1. ZrSiO₄ with an amorphous structure, one H2O molecule: rev-vdW-DF2 on r2SCAN+rVV10 geometries (remark: not checked against measurements; a learned potential made the glass; for the intact gas, which may also react with the glass) E_sol (most stable site, vs. free gas, < 0 if bound, median of 5 cells) -1.06 eV
2. the reaction SiH3CH3* → CH3* + SiH3* on Si-terminated PtSi(011) (axes b < a < c) precovered with 3.8 CH3 per nm², 1.58 nm² cell: rev-vdW-DF2 (remark: this method missed its lab check on clean surfaces' barriers; it binds differently on the clean surface) TS energy shift, covered minus clean surface, gas-referenced 0.05 eV
3. rhombohedral gallia in R-3c, corundum phase, relaxed shear deformation on the (0001) plane in the [-1100] direction: DFT-r2SCAN (remark: past the first instability in r2SCAN) stored elastic energy under 17.5% shear deformation 73.5 meV/atom, stored elastic energy under 21% shear deformation 101.3 meV/atom, stored elastic energy under 22.8% shear deformation 115.5 meV/atom, stored elastic energy under 24.5% shear deformation 129.6 meV/atom
4. bare wurtzite ZnO(10-10), C atom (in C4H10N; bonded to 2 H, N and C; one of 2 alike) of the adsorbed product of the step SiH2(NEt2)2 → SiH2(NEt2)* + NEt2*, coverage 0.75 per nm²: r2SCAN+rVV10 (remark: the product may have lower forms) minimum bond distance r_min(C–H) 1.08 angstrom, maximum bond distance r_max(C–H) 1.10 angstrom, internuclear distance of the carbon-nitrogen bond 1.48 angstrom, interatomic distance between bonded C atoms 1.52 angstrom, height h above the top non-H atom of the adsorbate-free slab 2.2 angstrom
5. 4H-silicon carbide, C-site S complexed with C-site O, 4H polytype, charge +2, on the C site with 4 Si at 1.89 Å, atom: O with 3 Si at 1.76 to 1.95 Å, part of the defect: DFT-r2SCAN QTAIM atomic charge of O in the ground state -1.69 e
6. wurtzite aluminum nitride in P6₃mc, Al-site Sc complexed with Al-site Ca, charge 0, spin 1/2, about C1 symmetry, nucleus: Al with 4 N at 1.85 to 1.93 Å, 1.93 Å from the atom with the most spin: PBEsol on HSE06 geometries ²⁷Al quadrupolar coupling constant 8.33 MHz, integrated spin magnetization in the atom's Voronoi volume 0.002 electrons
7. AlH(CH₃)₂(ads) → Al(CH₃)₂(ads) + H(ads) on θ-CuAl₂(001) (Al termination, I precoverage 6.8 nm⁻²), 1.46 nm² surface supercell: harmonic transition-state theory on r2SCAN+rVV10//rev-vdW-DF2 (remark: the same calculation in rev-vdW-DF2 missed its lab check on clean surfaces' barriers; the surface itself rearranges; the layer rearranges into a higher form than its reference, and a lower one may exist) log10 of the reverse reaction rate per site in s⁻¹ at unit coverages and 300 °C 0.0
8. Zn₂SnO₄ (P₄₁₂₂), with 12.5% of Sn replaced by Ta (1.5 × 10^21 cm^-3), periodic charge-neutral doping, pristine r2SCAN lattice constants, SOC not included: LAK on r2SCAN geometries (remark: not checked against measurements) Fermi level relative to the conduction band minimum of the undoped host at the same electron concentration with a jellium background 1.366 eV
9. bare Si(111)-(2×2) surface with adatoms, reaction GeH3SiH3(g) → GeH2SiH3* + H* (dissociative adsorption; GeH2SiH3 goes to the Si adatom and H to the Si rest atom) at an adatom and the nearest rest atom (bare Si and bare Si), surface cell area 1.54 nm²: rev-vdW-DF2//r2SCAN+rVV10 (remark: r2SCAN+rVV10 missed its lab check on barriers) activation barrier from the adsorbed state 0.31 eV, ΔE‡ measured from the infinitely separated reactants -0.08 eV, reverse activation energy 1.86 eV, effective energy barrier (largest climb from any state to any later state on the path) 0.31 eV
10. Mo((CH3)3CN)2(N(CH3)2)2 adsorbed on Mo(110) precovered with 9.1 CO per nm², 1.75 nm² surface supercell: rev-vdW-DF2 length of the longest C-H bond within the adsorbed species 1.16 angstrom
11. trigonal divanadium nitride in P-31m, vacancy-mediated migration of Mn, substitutional on the V site, paired with a V vacancy, chemical potentials limited by the elemental phases or spontaneous vacancy formation, competing compounds neglected: PBEsol on r2SCAN geometries (remark: the same calculation in r2SCAN missed its lab check; diffusion in real samples may be far faster) activation energy of diffusion with equilibrium vacancies, V-rich 5.08 eV, activation energy of diffusion with equilibrium vacancies, N-rich 3.39 eV
12. TeO₂ with an amorphous structure, reaction Te-O + H2O → Te-OH + H-O of one molecule with one Te-O bond, at the TS for cleavage of one typical Te–O bond (length 1.86 Å, Te–O–Te angle 156°, Te center bound to 4 O, departing O to 2 Te): r2SCAN+rVV10 (remark: a learned potential made the glass; other bonds change too) Bader charge on Te at the site of attack 2.38 e, q_Bader(leaving O) -1.23 e, Bader charge of the molecule-derived O -1.28 e, Bader effective charge of the H atom that undergoes transfer 0.64 e